{"formula": "rock-salt TiN", "xc": "PW91", "density of states within about 0.4 eV of the Fermi level [states/eV per atom]": 0.416}
{"formula": "CrB-type CaSi (001)", "case": "slab thickness = 15.6 Å", "xc": "GGA-PBE", "surface energy [J/m²]": 0.74}